Computed values

| Crystal | Space group | Theory | Density [g/cm³] | Energy above competing phases [meV/atom] | Cohesive energy [eV/atom] | States at Fermi level [per eV per atom] |
|---|---|---|---|---|---|---|
| Ba<sub>2</sub>Pd<sub>3</sub>Zn<sub>14</sub> | No. 160 | DFT-r2SCAN | 7.69 | 61 | 2.25 | 0.37 |